## ordered NbMoS₃.₅Se₀.₅ (P3m1), neutral sulfur monovacancy (V_{S}) (site 7 of 7), relative to the pure elements, supercell of 36 atoms
r2SCAN+D3(BJ) results
defect formation enthalpy ΔHf: 2.99 eV

## NiGeO₃ (R3̄)
rigid-ion Morse (force field) results
elastic constant C44: 70.12 GPa
VRH Poisson's ratio: 0.291
longitudinal sound speed in the polycrystalline material: 7.354 km s⁻¹
vt (polycrystal): 3.996 km s⁻¹
elastic Debye temperature θD: 620.9 K